DFT results

| crystal | system | functional | remark | result |
|---|---|---|---|---|
| amorphous SiO2 with 1.4 free OH per nm² | etch step (*O)3Si(OH) + H2O(g) → (*O)2Si(OH)2 + *OH (H2O breaking the Si-O back bond), at the Si that starts bonded to O at 1.62, O at 1.63, O at 1.65 and O at 1.66 Å, whose 1.66 Å bond breaks, 1.45 nm² cell | HSE06-D3(BJ)//r²SCAN+rVV10 | one patch of a glass that a learned potential made; one site of one small amorphous model; the surface is metastable, as it has a lower form | computed gap of the thin slab with its surface states (before the step) 6.90 eV; highest occupied level of the slab (before the step, relative to vacuum) -8.95 eV; lowest unoccupied level of the slab (before the step, relative to vacuum) -2.05 eV; computed gap of the thin slab with its surface states (with the products adsorbed) 7.10 eV |
| β-Si<sub>3</sub>N<sub>4</sub>(0001) with respective NH<sub>2</sub> and NH surface densities of 6.0 and 6.0 nm⁻² | reaction N-H* + InEt3 → N-InEt2* + C2H6 (first ligand exchange), slab area 1.50 nm² per cell | HSE06-D3(BJ)//r²SCAN+rVV10 | - | computed gap of the thin slab with its surface states (before the step) 4.14 eV; highest occupied level of the slab (before the step, relative to vacuum) -4.86 eV; lowest unoccupied level of the slab (before the step, relative to vacuum) -0.72 eV; computed gap of the thin slab with its surface states (at the transition state) 4.21 eV; computed gap of the thin slab with its surface states (after the step, with any gaseous product gone) 3.86 eV; highest occupied level of the slab (after the step, with any gaseous product gone, relative to vacuum) -4.82 eV |
| Si(100)-2×1 slab with the dangling bond of every dimer atom saturated by one H | reaction Si-H* + B(OiPr)3 → Si-B(OiPr)2* + iPrOH (ligand exchange on a hydrogen-ended surface), slab area 1.18 nm² per cell | r²SCAN+rVV10 | its k-points omit Γ, so the gap may be too wide | computed gap of the thin slab with its surface states (before the step) 1.69 eV; computed gap of the thin slab with its surface states (at the transition state) 1.68 eV; computed gap of the thin slab with its surface states (after the step, with any gaseous product gone) 1.70 eV |
| H-terminated Ge(110) (one H per surface Ge atom) | etch step (*Ge)(*GeH)2Ge• + COF2(g) → (*Ge)(*GeH)2GeF + COF(g) (the dangling bond taking F from COF2), supercell cross-section 1.36 nm² | HSE06-D3(BJ)//r²SCAN+rVV10 | its k-points omit Γ, so the gap may be too wide | computed gap of the thin slab with its surface states (before the step) 1.14 eV; highest occupied level of the slab (before the step, relative to vacuum) -5.04 eV; lowest unoccupied level of the slab (before the step, relative to vacuum) -3.90 eV; computed gap of the thin slab with its surface states (at the transition state) 1.19 eV; computed gap of the thin slab with its surface states (after the step, with any gaseous product gone) 2.48 eV; highest occupied level of the slab (after the step, with any gaseous product gone, relative to vacuum) -5.36 eV |
| bare AlN(10-10) | etch step *NH2 + *NH → *N + NH3(g) (NH3 forming from NH2 and a neighbouring NH; once the site has reacted with 3 HBr), 0.93 nm² cell | HSE06-D3(BJ)//r²SCAN+rVV10 | the initial surface may have a lower form | computed gap of the thin slab with its surface states (before the step) 3.81 eV; highest occupied level of the slab (before the step, relative to vacuum) -7.31 eV; lowest unoccupied level of the slab (before the step, relative to vacuum) -3.49 eV |